DFT results

When a surface Ga atom (bonded to 3 N, and to Cl of the adsorbate; 1.7 Å below the adsorbate-free surface's top heavy atom) beside reacted SiMe3Cl (split into C3H10OSi (with OH from the slab, with no bond to the surface) and Cl (on Ga)) on (10-10)-oriented GaN whose outermost Ga atoms each carry one OH and whose outermost N atoms each carry one H (areal coverage of 1.01 per square nanometer) is calculated with r²SCAN on r²SCAN+rVV10 geometries (remark: other products may be lower), the Bader charge of Ga (ground state) is 1.62 e and the Bader charge of Ga (with the core hole, counting its charge) is 1.94 e.
When nitrogen in an interstitial position in 1T-HfS2 (#164) is calculated with HSE06 hybrid DFT, the distance from the N atom to its nearest neighbour, S (charge +1) is 1.62 Å, the distance from the N atom to its nearest neighbour, S (charge 0) is 1.65 Å and the distance from the N atom to its nearest neighbour, S (charge -1) is 1.69 Å.
When the reaction Ru(C6H6)(tmm)* → Ru(CH2C(CH)CH2)(C6H6)* + H* on Ru(0001) precovered with 10.1 O per nm² (1.59 nm² cell, tmm: trimethylenemethane) is calculated with harmonic transition-state theory on optB88-vdW//rev-vdW-DF2 (remark: the same calculation in rev-vdW-DF2 missed its lab check on clean surfaces' barriers; any barrier to entering the layer is left out; may be too fast, as any rise to the separated fragments isn't counted), the log10 of the reaction probability per collision from the gas (300 °C, if the layer doesn't block it) is -2.9.
We ran harmonic transition-state theory on RPBE//rev-vdW-DF2 on the reaction ScCp2Cl* → ScCp2* + Cl* on Al/Sc-terminated Al3Sc(111) precovered with 10.3 H per nm² (simulation cell of 2.03 nm² in the surface plane) (remark: may be too fast, as any rise to the separated fragments isn't counted; the reactant is unbound in this method, so this means little) and found that its log10 of the forward rate constant in s⁻¹ (200 °C) is 4.4, its log10 of the forward rate constant in s⁻¹ (300 °C) is 5.8 and its log10 of the forward rate constant in s⁻¹ (400 °C) is 6.8.
When silicon-site ruthenium in 4H-SiC (4H polytype, charge -1, spin 1/2, on the hexagonal site of Si, about Cs symmetry, nucleus: Si with 4 C at 1.86 to 1.90 Å, 3.09 Å from the atom with the most spin) is calculated with HSE06 hybrid DFT, the net spin on the atom (in its Voronoi cell) is 0.033 electrons, the net s spin on the atom (in its PAW sphere) is 0.002 electrons, the net p spin on the atom (in its PAW sphere) is 0.002 electrons and the net d spin on the atom (in its PAW sphere) is 0.006 electrons.
When zinc blende ZnO with Y on 8.33% of the cation sites and compensating vacancies on 4.17% of the cation sites (stress-free, one quasi-random Zn42Y4O48 cell) is calculated with r2SCAN meta-GGA (remark: not checked against measurements), the lattice constant a is 4.561 Å.
When the band of the O-H stretch of hydrogen-bonded OH bonded to Si (the lower in wavenumber of 2 such; one mode per cell) at the reacting site after the step O-H* + O-Hf(OH)3* → (O)2Hf(OH)2* + H2O (earlier: HfCl4 binds at O-H and loses Cl as HCl, then H2O replaces the grafted group's Cl with OH, releasing HCl (three times)) on amorphous SiO2 with 4.1 OH per nm² (1.5 nm² cell) is calculated with DFT (PBEsol) (remark: such values missed their lab check in r2SCAN+rVV10; one small patch, and a learned potential made the glass; the product may have lower forms), the harmonic wavenumber is 2978 cm-1.
We ran ωB97M-V//r²SCAN+rVV10 on the ligand transfer F* + SiHCl3 → Cl* + SiHFCl2, which hands Cl to a top La atom (originally bonded to 9 F) on LaF3 (0001) surface (lateral cell area of 1.33 nm²) (remark: not checked against measurements; other bonds change too) and found that its adsorption energy before reaction (negative if bound) is -0.81 eV, its reaction energy (from the separated reactants to the separated products) is -0.70 eV, its reaction energy (from the separated reactants to the adsorbed products, before desorption) is -1.25 eV and its desorption energy of the gaseous product is 0.55 eV.